Crystal	Space group	Case	Functional	Remark	Result
surface-fluorinated α-Al₂O₃(0001), 10.2 F nm⁻²	-	reaction Al(THF)* + THF(g) → Al(THF)2* at a top Al atom (originally bonded to 3 F and 3 O), for a reconstructed variant of the surface, lateral cell area 1.37 nm²	HSE06-D3(BJ)//r2SCAN+rVV10	not checked against measurements; a state may be metastable; the surface has many rebuilt forms, and lower ones may exist	energy of reaction for ligand uptake -0.37 eV
molybdenum carbide (MoC)	P6̄m2, no. 187	substitutional iron on the molybdenum site (Fe_Mo), element-rich limits at μi = μi(pure element) or where a vacancy formation energy reaches zero, other compounds neglected	RPBE on r2SCAN geometries	not checked against measurements	defect formation energy of dissolved Fe, Mo-rich chemical potentials, bulk Fe reference 1.70 eV; defect formation energy of dissolved Fe, C-rich chemical potentials, bulk Fe reference 1.34 eV
the transition state in the aqueous cleavage of the Al-N bond of Al(OH)F(H2O)-NHAl(OH)2(H2O) (a cluster model of AlN) by acid hydrolysis with H3O⁺	-	3 further explicit waters, etchant at 1 mol/L, hydrolysis; at this point: Al-N breaks and H transfer	ωB97M-V/SMD//B3LYP-D4	-	Al-N WBO (bond to leaving group) 0.12; IAO partial charge of the central Al 1.56 e; net atomic charge of the leaving N from IAO population analysis -1.06 e
reaction H2O* + O* → 2 OH* on Ni/Si-terminated NiSi(111) precovered with 13.0 O per nm²	-	1.16 nm² surface supercell	rev-vdW-DF2	the layer has a lower arrangement that the search missed; the surface itself rearranges; the layer rearranges into a lower form than its reference; may include a further rebuilding of the surface	stretched O-H bond length in the TS geometry (bond breaking) 1.22 angstrom; d(H–O) at the transition state for the incipient bond 1.22 angstrom; absolute value of the transition-state imaginary frequency, frozen slab 446 cm^-1; total net Bader charge of the adsorbed species in the TS geometry -1.65 e
GaP	F-43m	Sb on Ga's site at the coherent twin boundary on (111), a rotation twin, charge 0	HSE06 on r2SCAN geometries (VASP)	not checked against measurements	segregation energy at the site closest to the fault plane (negative = bound) -0.059 eV; ΔE_seg (most favorable site near the fault, negative = segregation favored) -0.195 eV
monoclinic (P21/c) ZrO2 with Al on 6.25% of the cation sites and Cl on 3.12% of the anion sites	-	stress-free, one quasi-random Zr30Al2O62Cl2 cell	LDA	not checked against measurements	E − E_Pca2_1 -35.0 meV per formula unit
monolayer GaSe-type AlSe on a polar monolayer of CuInP2Se6	-	√3×√3 on 1×1 cells, rotated by 30°, the polar layer strained to fit, the polar layer's dipole away from GaSe-type AlSe, which lies on its side without the Cu	rev-vdW-DF2	not checked against measurements	electrostatic potential step ΔV (upper minus lower vacuum) -0.254 V
polar Pca2_1 ZrO₂(111) slab between the (0001) faces of two ruthenium electrodes shorted together	-	6 cation planes thick, hcp Ru strained to fit the film, abrupt single-domain model, polarization counted from cubic fluorite, with 1/2 O removed for each outermost cation at its top interface, polarized toward the top interface	r2SCAN+rVV10	not checked against measurements	out-of-plane electric field Ez inside the film (negative if antiparallel to P) -0.9 MV/cm